Computed values

PBEsol gives RuCoNiCu (I-4m2, #119) a volume of 11.3 Å3/atom.
PBE predicts that the (11-20) facet of CuCrSe2 (R3m, #160) (t_film = 5.5 Å) has a magnetization M of 0.75 μ_B/atom.
PBEsol predicts that the (001) facet of rutile MoO2 (t_film = 6.3 Å) (remark: doubtful) has a maximum local spin moment of 0.000 Bohr magnetons.
PBE predicts that the (11-20) facet of InAlPSb (P3m1, #156) (t_film = 8.5 Å) has an E_vac − E_CBM of 3.94 eV.